Calculated properties

With B3LYP-D4/C-PCM with 12 explicit outer waters, we obtain for the [Zr(CHO2)(OH)3(H2O)2] species in an aqueous medium (octahedral, singlet, ligand bound by 1 carboxyl O; ligand, in any protonation state: formate) an average Zr–O(carboxyl) bond length of 2.211 Å, a ⟨r(Zr–OOH)⟩ of 2.010 Å, an average zirconium–water bond length of 2.294 Å, a number of hydrogen bonds donated to outer-sphere water molecules of 6 and a number of solute–outer water hydrogen bonds with the solute as acceptor of 6.